Simulation summary

When the neutral point defect V_Al (next to 2 P and 2 Sb) in Al4P2AsSb [No. 38] (supercell size: 32 atoms) is calculated with HLE17, the theoretical widest gap near the Fermi level is 0.617 eV and the theoretical gap between filled and empty levels is 0.000 eV. We ran HISS on the point defect Zn_Al in a sheet of AlCl3 (substituted fraction x = 1/8) and found that its theoretical widest gap near the Fermi level is 6.927 eV, its theoretical gap between filled and empty levels is 0.270 eV, its net spin moment of the cell is 1 μB and its largest spin moment on one atom is 0.220 μB. We ran HSE06 on the point defect As_S (next to 1 Sb) in Cu2Ba3Rb2Sb2S10 [No. 2] (substituted fraction x = 1/20) and found that its theoretical widest gap near the Fermi level is 0.903 eV, its theoretical gap between filled and empty levels is 0.903 eV, its net spin moment of the cell is 1 μB and its largest spin moment on one atom is 0.443 μB. We ran HSE06 on a neutral As vacancy (site 1 of 6) in InGaAl4As6 [Cm] (36-atom cell) and found that its theoretical widest gap near the Fermi level is 0.711 eV, its theoretical gap between filled and empty levels is 0.514 eV, its net spin moment of the cell is 1 μB and its largest spin moment on one atom is 0.190 μB.